r2SCAN+rVV10 predicts that Ta3Al2C (space group P4132) has a work of adhesion to Al(111) (r2SCAN+rVV10) of 3.10 J/m^2 and a Wad/W_coh with Al(111) (r²SCAN+rVV10) of 1.416.

r2SCAN+rVV10 gives cubic ZrB12 (111) on tetragonal FePt (101) a work of separation per unit area of 4.81 J/m^2, a shortest distance across the interface of 2.17 Å and a contact potential difference V_CPD of 1.40 eV.

r2SCAN+rVV10 gives cubic YPd3 (100) on orthorhombic BaH2 (001), coincidence cell 2 a shortest distance across the interface of 1.73 Å and an interfacial dipole shift of 3.32 eV.

r2SCAN+rVV10 gives I4/mmm NbPd3(001) on P63/mmc Al5C3N(0001) (remark: this method failed a lab check: work of separation) a work of separation per unit area of 2.65 J/m^2.

r2SCAN+rVV10 predicts that hexagonal YB2 (10-11) on tetragonal Mo5Ge3 (100) has a work of separation per unit area of 2.41 J/m^2, a shortest distance across the interface of 2.14 Å and a contact potential difference V_CPD of -0.833 eV.

r2SCAN+rVV10 with HSE06 band edges gives a cubic BaTe (100)/β-Mg2V2O7 (010) heterostructure a VBO (BaTe relative to Mg2V2O7) of 3.50 eV and a CBO (BaTe relative to Mg2V2O7) of 1.32 eV.

r2SCAN+rVV10 predicts that rhombohedral BaNiF6 (11-20) on rhombohedral CuRhO2 (01-12) has a work of separation per unit area of 1.50 J/m^2, a shortest distance across the interface of 2.02 Å and an interfacial dipole shift of 2.27 eV.

r2SCAN+rVV10 with HSE06 band edges gives a rhombohedral RhF3 (01-12)/trigonal AlPO4 (10-10) heterostructure a VBO (RhF3 relative to AlPO4) of 2.34 eV and a CBO (RhF3 relative to AlPO4) of -2.30 eV.

r2SCAN+rVV10 with HSE06 band edges predicts that F-43m GaN(110) on F-43m AlP(110) has a VBO (GaN relative to AlP) of -0.693 eV and a CBO (GaN relative to AlP) of 0.0456 eV.

r2SCAN+rVV10 with HSE06 band edges gives cubic antiperovskite Ca3PN (100) with an orthorhombic Co2Si (001) overlayer, coincidence cell 3 (remark: this method failed a lab check: a barrier's change between two metals on one substrate) an n-type Schottky barrier of 1.36 eV and a p-type Schottky barrier of 0.256 eV.

r2SCAN+rVV10 gives tetragonal CaHCl (001) on cubic CaO (100) a work of separation per unit area of 0.259 J/m^2, a shortest distance across the interface of 3.23 Å and an interfacial dipole shift of -0.193 eV.

r2SCAN+rVV10 with HSE06 band edges gives a cubic OsSi (110)/cubic AlP (110) heterostructure a VBO (OsSi relative to AlP) of 1.67 eV and a CBO (OsSi relative to AlP) of 0.197 eV.